First-principles data

When the reaction CuCl* + Al* → AlCl* + Cu* on Cu(111) is calculated with harmonic transition-state theory on optB88-vdW//rev-vdW-DF2 (remark: the same calculation in rev-vdW-DF2 missed its lab check on barriers; the saddle is only one stage's, and another may be higher; DFT didn't follow the whole path), the log₁₀(k_−1/s⁻¹), reverse step, per site with θ = 1 for each reacting adsorbate, T = 300 °C is 5.7.
When the gas-phase reaction BMe(OH)2 → B(OH)2 + Me is calculated with a collision-limit estimate on CCSD(T)//PBE0-D3(BJ) (remark: not checked against measurements), the upper bound on log10(k∞/s⁻¹) at 200 °C is -30.2, the upper bound on log10(k∞/s⁻¹) at 300 °C is -21.8 and the upper bound on log10(k∞/s⁻¹) at 400 °C is -15.9.
When the reaction Al(CH3)3(g) → Al(CH3)2* + CH3* (dissociative adsorption) at two bonded surface atoms (bare Ge and bare Ge) on otherwise H-terminated Ge(110) (cell cross-section 1.36 nm² parallel to the surface) is calculated with RPBE//r²SCAN+rVV10 (remark: not checked against measurements), the precursor-state adsorption energy before reaction (negative = bound) is 0.07 eV and the ΔE_rxn from the separated reactants to the product is -0.75 eV.
We ran CCSD(T)//ωB97X-D3(BJ) on the gas-phase dissociative ionization e⁻ + OEt → MeCHO⁺ + H + 2 e⁻ (parent molecule: ethoxyl radical) (remark: not checked against measurements; a structure keeps a stray imaginary mode) and found that its thermochemical reaction threshold ΔE(0 K) is 10.84 eV.
When the platinum-sodium pair (Pt_Si–Naᵢ) in diamond cubic elemental silicon (space group Fd3̄m, No. 227) (total spin moment of 1 μB in the +2 charge state and 0 μB in the +1 charge state) is calculated with r2SCAN meta-GGA (remark: the spin is unsure; the pair isn't bound at some charges; one charge would lose its carrier to a band; such values missed their lab check), the reorganisation energy λ for q = +2, starting at the q = +1 equilibrium geometry is 0.10 eV, the Huang–Rhys factor in charge state +2, starting from the geometry of charge state +1 is 7.4, the ħω_eff, charge state q = +2, along the +2/+1 configuration coordinate is 13 meV, the reorganisation energy λ for q = +1, starting at the q = +2 equilibrium geometry is 0.12 eV, the Huang–Rhys factor in charge state +1, starting from the geometry of charge state +2 is 6.5 and the ħω_eff, charge state q = +1, along the +2/+1 configuration coordinate is 19 meV.
When substitutional Al at the Ti site in an amorphous HfO₂ stack between TiN(111) electrodes with 5.2 extra O/nm² (at interface 1, in the electrode monolayer next to the oxide, with 3 N–defect and 3 O–defect bonds, 8.6×10¹³ cm⁻²) is calculated with HSE06 hybrid DFT (remark: one site in one model; run without spin), the Bader charge on Al is 2.56 e.
When F_i in a-InGaZnO₄ (quench rate 270 K/ps) (site where it relaxes to a fluoride ion in charge state -1, d(F–In) = 2.09, 2.35 Å, d(F–Zn) = 2.14 Å, EF = E_CBM, μ_F = ½E(F₂)) is calculated with DD-PBE0 (remark: a learned potential made the glass; not checked against measurements; one site in one model), the energy of formation for charge state -1 is -3.38 eV.
We ran ωB97X-D3(BJ) on gaseous B(OH)(OSiH3)2 and found that its dipole moment is 0.68 D.
We ran DD-RSH-CAM on interstitial Ta in α-Si3N4 (space group P31c) (remark: a lower state may be missing; spin-orbit coupling matters here, and is left out; less sure for a partly filled d or f shell; this method missed its lab check) and found that its (2+/3+) triple donor level above the valence band is 2.71 eV, its (2+/3+) triple donor level below the conduction band is 4.54 eV, its (1+/2+) double donor level above the valence band is 3.42 eV, its (1+/2+) double donor level below the conduction band is 3.83 eV, its (1-/1+) transition level above the valence band is 5.41 eV and its (1-/1+) transition level below the conduction band is 1.84 eV.
We ran r2SCAN meta-GGA on an O atom (bonded to 4 Ga at 1.83 to 2.13 Å) in amorphous Ga₂O₃ (defect-free quenched configuration #2) (remark: such values missed their lab check; a learned potential made the glass) and found that its electric quadrupole coupling constant C_Q of the O-17 nucleus is -3.24 MHz and its ηQ is 0.64.
When the reaction TiBr* + H* → Ti* + HBr* on Si-terminated TiSi(210) (axes b < c < a) is calculated with optB88-vdW//rev-vdW-DF2 (remark: this method puts whole depositions too far uphill), the energy of reaction with all species adsorbed separately is 2.33 eV.
When Y adatom on free-standing monolayer 2H-WS₂ is calculated with r²SCAN+rVV10 (remark: a further charge may be stable), the thermodynamically stable charge state with the Fermi level at mid-gap is 1 e.
We ran r²SCAN+rVV10 on the etch step *TiCl + HCl(g) → *TiCl-Cl + H (on 1 O) (HCl splitting its H-Cl bond) on TiO₂(110) (rutile, chlorinated, terminal Cl: 2.6 nm⁻², bridging Cl: 2.6 nm⁻²) (simulation cell with a 1.15 nm² cross-section parallel to the surface) (remark: not checked against measurements; a higher saddle may lie on the way; includes the strain of a crowded layer; sensitive to the slab's thickness; the saddle covers only a later part of the step) and found that its Ea from the adsorbed state is 0.11 eV, its transition-state energy relative to the separated reactants is -0.57 eV and its overall activation energy, taken as the largest climb from any state to a later one is 0.11 eV.
When CuAuSn (space group I4/mmm) ((101) top surface, current in that plane and perpendicular to [010], single crystal with fully diffuse surfaces) is calculated with r²SCAN + a Boltzmann size-effect model (remark: not checked against measurements; its bulk resistivity comes from a calculation that missed its lab check), the 295 K resistivity of a 5 nm-thick film is 32.0 μΩ cm, the 295 K resistivity of a 10 nm-thick film is 23.3 μΩ cm and the 295 K resistivity of a 20 nm-thick film is 18.9 μΩ cm.
When a coherent epitaxial Hf layer on the clean TiN(111) surface with Ti as the outermost substrate layer (2 ML coverage) is calculated with r²SCAN+rVV10 (remark: the slab's magnetism may be an artefact), the WF is 4.70 eV, the d_min between first-ML atoms and substrate Ti is 3.09 Å, the absolute value of the Hirshfeld-projected spin moment per atom, top layer is 0.37 μB and the first moment of the top layer's d-projected DOS relative to EF is 1.73 eV.
When O vacancy decorated with 2 H atoms near the amorphous Al₂O₃/amorphous InGaZn₄O₇ interface (a-InGaZn₄O₇ side of interface 1, d = 6.4 Å) is calculated with TASK (remark: one site in one model; one charge is only metastable; the glass itself may hold the carrier; the passivant doesn't stay bonded at the defect; a nearby site is lower; a lower state of another sort isn't counted; includes a wider rearrangement of the stack; the same calculation in HSE06 missed its lab check), the (+2/+1) charge transition level above the VBM of amorphous InGaZn₄O₇ is 2.72 eV.
When a titanium interstitial (Tiᵢ) in InAl₇N₈ (space group Cm, No. 8) (chemically ordered alloy) is calculated with G₀W₀@r²SCAN + r²SCAN relaxation energies (remark: a lower state may be missing; less sure for a partly filled d or f shell; an unsure finite-size correction; the host's gap may be too narrow; not converged with the cell's size; not checked against measurements), the (3+/4+) transition level above the valence band is 1.06 eV.
We ran RPBE ΔSCF on r²SCAN+rVV10 geometries on a C atom (bonded to 3 H and N; one of 8 alike) of intact adsorbed Sn(NMe2)4 on half-monolayer (2×1) phase of O in triply coordinated sites on Mo(110) (adsorption density 0.89 nm⁻²) (remark: not checked against measurements; the hole is probably overscreened in this small cell; a charge-transfer final state, so the main line may lie higher) and found that its work-function-corrected C 1s binding energy shift (adsorbate-free surface Φ added) from C bonded to 3 H and N in tetrakis(dimethylamido)tin(IV) vapour is -0.09 eV.
When CH₃NCH₂* on Al/Ni-terminated NiAl(110) is calculated with rev-vdW-DF2, the ΔZPE of adsorption is 0.05 eV, the net atoms-in-molecules (AIM) charge of the adsorbate is -1.10 e, the ΔΦ upon adsorption (1 adsorbate per 0.94 nm²) is -0.51 eV and the highest harmonic wavenumber of the adsorbate is 2981 cm⁻¹.
We ran rev-vdW-DF2 on SiH3(NEt2) adsorbed on bare TiN(100) (adsorbed as the whole molecule, 0.86 per square nanometre) and found that its shortest interfacial Si-N bond, adsorbate Si to substrate N is 1.76 Å.
We ran TASK on r²SCAN geometries on 4H-SiC (space group P6₃mc) in which Al replaces 2.78% of the C atoms (1.3×10²¹ cm⁻³) (neutral dopant in a periodic supercell, quasi-cubic site with 4 Si neighbors, undoped r2SCAN lattice parameters, 3m site symmetry, without SOC) (remark: not checked against measurements; another form is close in energy, and other methods may prefer it) and found that its theoretical mean energy of the second-lowest majority-spin impurity band in the gap (above the valence band edge) is 1.31 eV, its theoretical bottom of the second-lowest majority-spin impurity band in the gap (above the valence band edge) is 1.02 eV, its theoretical top of the second-lowest majority-spin impurity band in the gap (above the valence band edge) is 1.63 eV, its filling of the second-lowest majority-spin impurity band in the gap is 100 %, its share on Al of the second-lowest majority-spin impurity band in the gap is 20 % and its projected weight on the aluminum dopant's neighbours of the second-lowest majority-spin impurity band in the band gap is 29 %.
When an O atom (bonded to 2 In and 1 Ga; 2.40 Å from the defect) at interstitial H (charge +1; as a hydroxyl; nearest metals Zn at 2.5 Å, In at 2.7 Å, Ga at 2.8 Å, Ga at 3.0 Å and In at 3.1 Å) in amorphous In-Ga-Zn-O (In:Ga:Zn = 3:1:2) is calculated with r2SCAN meta-GGA (remark: such values missed their lab check; a learned potential made the glass; the structure isn't a minimum in HSE06), the electric quadrupole coupling constant C_Q of the O-17 nucleus is 3.75 MHz and the ηQ is 0.57.
When Zr single atom on pristine 1H-phase MoS₂ monolayer, free-standing is calculated with rev-vdW-DF2 on r²SCAN+rVV10 geometries (remark: the same calculation in r2SCAN+rVV10 missed its lab check), the transition-state energy for penetration relative to the free atom is -0.72 eV.
We ran HSE06 on r²SCAN geometries on an In atom (neighbours O at 2.05, 2.05, 2.14, 2.19 and 2.35 Å; nearest metal Zn at 2.84 Å; 4.97 Å from the defect) at an O vacancy holding one H (charge 0; as H on metal; the missing O was bonded to 1 In and 3 Zn; nearest metals In at 1.9 Å, Zn at 1.9 Å, In at 2.4 Å, In at 2.6 Å and Zn at 3.2 Å) in amorphous ternary oxide containing indium and zinc in a mole ratio of 1 to 2 (remark: not checked against measurements; a learned potential made the glass; it may ionize in a larger cell; this method's Ga and In couplings were 30 to 70% too small in two measured radicals; the isotropic part lacks core polarization; this form is never the stable one in HSE06) and found that its A_iso(¹¹⁵In) is 34.5 MHz, its weakest principal hyperfine coupling to the indium-115 nucleus is 32.9 MHz, its ¹¹⁵In hyperfine coupling tensor principal component (intermediate in magnitude) is 33.2 MHz and its strongest principal hyperfine coupling to the indium-115 nucleus is 37.4 MHz.